{"compound": "Hf2V3Mo", "space_group": "R-3m", "method": "r2SCAN meta-GGA", "Vzz(Hf) [×10²¹ V/m²]": 8.81, "ηQ(Hf)": 0.05, "magnitude of e²qQ/h at the Hf site [MHz]": 718, "highest zero-field quadrupole resonance frequency of the Hf nuclei [MHz]": 154, "Vzz(V) [×10²¹ V/m²]": 2.29, "ηQ(V)": 0.16}
{"compound": "Pt2RhCo", "space_group": "#65", "method": "r2SCAN meta-GGA", "CIELAB lightness L*": 88, "CIELAB a*": 0.00, "b* value": 3, "C* value in CIELAB color space": 3}
{"compound": "Al3Au4", "space_group": "#139", "method": "r2SCAN meta-GGA", "bulk elastic modulus [GPa]": 129}
{"compound": "Ir2Rh5Ni5", "space_group": "#12", "method": "r2SCAN meta-GGA", "plasma frequency ωp [eV]": 4.15, "rms band velocity at the Fermi level [×10⁵ m/s]": 2.55, "figure of merit ρ0λ [×10⁻¹⁶ Ω m²]": 8.24, "lowest free-carrier plasma energy [eV]": 3.39, "largest principal value of ωp [eV]": 4.50, "resistivity scaling figure of merit ρλ for the best axis [×10⁻¹⁶ Ω m²]": 7.06}
{"compound": "ordered Rb0.5K0.5AuS", "space_group": "#38", "method": "r2SCAN+rVV10", "E above hull [meV/atom]": 4, "cohesion energy [eV atom⁻¹]": 3.43, "mass per unit volume [g/cc]": 5.84, "formation energy with SOC [eV atom⁻¹]": -0.831}
{"compound": "AuCsI2Br", "space_group": "#139", "method": "r2SCAN+rVV10", "E above hull [meV/atom]": 0.0, "cohesion energy [eV atom⁻¹]": 2.69, "mass per unit volume [g/cc]": 5.79, "formation energy with SOC [eV atom⁻¹]": -0.877}
{"compound": "AgCuRuF6", "space_group": "P42nm", "system": "99Ru Mössbauer spectrum", "method": "r2SCAN meta-GGA", "Ru isomer shift δ (vs. Ru metal) [mm/s]": -0.62, "eQV_zz(Ru) [mm/s]": 1.00, "Vzz(Ru) [×10²¹ V/m²]": 12.9, "ηQ(Ru)": 0.99}
{"compound": "RhTaGe", "space_group": "#216", "method": "r2SCAN meta-GGA", "stiffness matrix element C11 [GPa]": 274, "stiffness matrix element C12 [GPa]": 164, "stiffness matrix element C44 [GPa]": 101}
{"compound": "MnSiO3", "space_group": "I41/a", "method": "HSE06 hybrid DFT", "calculated band-gap energy [eV]": 4.2}
{"compound": "Rh3LiCs2F12", "space_group": "#166", "method": "r2SCAN shifted to the HSE06 gap", "E_onset (direct absorption, α = 1/μm) [eV]": 3.53, "calculated absorption onset relative to the band gap [eV]": 0.07, "E_onset (direct absorption, α = 10/μm) [eV]": 3.75, "α_dir(589 nm) [per μm]": 0.00, "η_max of an ideal 0.5 μm thick solar cell (direct transitions only) [%]": 1.2}
{"compound": "GaBa2AsP", "space_group": "#59", "method": "r2SCAN+rVV10", "Ba 5p orbital occupancy per atom": 6.0, "occupied Ba 5p band center relative to the Fermi level [eV]": -13.81, "Ga 4s orbital occupancy per atom": 1.2, "occupied Ga 4s band center relative to the Fermi level [eV]": -7.13, "Ga 4p orbital occupancy per atom": 2.3, "As 4s orbital occupancy per atom": 1.7}
{"compound": "Pd2NdO4", "space_group": "#88", "method": "r2SCAN meta-GGA", "ρλ along the worst axis [×10⁻¹⁶ Ω m²]": 176}